DFT results

We ran PBEsol on Rb₅KBr₆ in Cm, #8 and found that its mean clamped-ion dielectric constant is 2.598 and its directionally averaged long-wavelength refractive index is 1.612. When Fe15GaAl4 in P4/mmm is calculated with PBEsol, the formation energy is -0.17 eV/atom. We ran r2SCAN on In₆AsSb₅ in Amm2, #38 (remark: doubtful: it relaxed to a cell whose proportions differ from the given one's by over 8%) and found that its density of electronic states g(E) within roughly 0.4 eV on either side of the Fermi level is 0.382 states/eV per atom. We ran r2SCAN on PbInHf₆ in P-6m2, #187 and found that its B0 is 115 GPa. We ran MS-PBEl on the (100) surface of Ta8Ag in I4/mmm (9.6 Å film) and found that its E_vac − EF is 3.79 eV. When the AlPtCa(010) surface in Pbcm, #57 (11.3-Å-thick slab) is calculated with rev-vdW-DF2 (remark: doubtful: it includes the strain energy of another functional's geometry), the surface energy σ is 1.45 J/m^2. When NiSn in P6/mmm is calculated with r2SCAN, the cell parameter a is 5.261 Å, the c-axis lattice parameter is 4.268 Å, the density ρ is 8.640 g/cm³, the nearest-neighbor distance averaged over all atoms is 2.621 Å and the shortest interatomic distance is 2.619 Å. When Pt₆CrV in P4/mmm, #123 is calculated with PBEsol+DMFT, the largest persistent d-electron local moment in the paramagnet is 3.800 μ_B and the largest unscreened (instantaneous) d-shell local moment is 3.977 μ_B. We ran PBEsol on Al₂Co₄NbTi in P4/mmm, #123 and found that its total magnetic moment per atom is 0.37 Bohr magnetons per atom. When the Ni₂PtFe(100) surface in I-4m2, #119 (3.6-Å-thick slab) is calculated with PBEsol, the total magnetic moment per atom is 1.25 Bohr magnetons per atom. We ran r2SCAN+SOC on a Zr-on-Hf substitution in Ag₃HfS₄ in P-43m, #215 (1 out of 4) (remark: doubtful: it includes the strain energy of another functional's geometry) and found that its energy of substitution is 0.01 eV. We ran HSE06 on a neutral vacant Se site (4-fold site) in Sn₂Ge₅Se₃Te₄ in P1, #1 (28-atom supercell, referenced to the pure elements) (remark: doubtful: it includes the strain energy of another functional's geometry) and found that its energy of formation is 1.90 eV. When CaK₈Se₉ in Cm, #8 (intermediate pair configuration) is calculated with PBEsol (remark: doubtful), the E_int of the pair (< 0 for attraction) is 0.301 eV. We ran r2SCAN+D3(BJ) on a Sn-on-Nb substitution (site 1 of 2) in V₂Nb₂Ta₃N₇ in P3m1, #156 (x_Sn = 12.5%) (remark: doubtful) and found that its net μ_spin per cell is 0.250 μ_B and its largest atomic spin magnetic moment is 0.034 μ_B. We ran GW (G0W0 from PBE) on the (010) surface of NaGaO2 in Pna21 (7.2 Å film) and found that its calculated energy band gap is 5.27 eV. When a neutral In-on-V antisite in V2Ru3In in P4/mmm (24-atom cell) is calculated with r2SCAN, the density of electronic states g(E) within roughly 0.4 eV on either side of the Fermi level is 0.775 states/eV per atom. We ran PET-OMat-S (machine-learned potential) on a neutral vacant Y site (next to 4 Pt and 12 Zn) in Zn₉Pt₂Y₃ in C2/m, #12 (28-atom supercell, referenced to the pure elements) and found that its energy of formation is 2.58 eV. When the In₈Au(101) surface in I4/mmm, #139 (8.2-Å-thick slab) is calculated with HISS (remark: doubtful), the density of electronic states g(E) within roughly 0.2 eV on either side of the Fermi level is 0.284 states/eV per atom. When a Cu-on-Pd substitution (next to 1 Te) in Pd₁₃Te₃ in Fd-3m, #227 (1 out of 26) is calculated with r2SCAN, the density of electronic states g(E) within roughly 0.4 eV on either side of the Fermi level is 0.568 states/eV per atom. When InLa₃O in R-3m, #166 is calculated with r2SCAN+SOC, the density of electronic states g(E) within roughly 0.4 eV on either side of the Fermi level is 0.678 states/eV per atom. We ran PET-OMAD-S (machine-learned potential) on AlGaBAs₃ in Imm2, #44 and found that its volume per atom is 19.5 Å^3/atom. We ran HSE06 on ordered Ag₈Si₀.₅Ge₀.₅ in C2/m, #12 (remark: doubtful: it includes the strain energy of another functional's geometry) and found that its formation energy is 0.07 eV/atom. We ran r2SCAN on the Ni₄Pt₂Co(110) surface in C2/m, #12 (10.0-Å-thick slab) and found that its total magnetic moment per atom is 0.85 Bohr magnetons per atom. We ran HSE06 on a sheet of MnGeSe4 in P2/m (2 layers) and found that its density of electronic states g(E) within roughly 0.2 eV on either side of the Fermi level is 0.101 states/eV per atom, its DOS spin polarization near EF is 44.83 % and its largest atomic spin magnetic moment is 3.580 μ_B.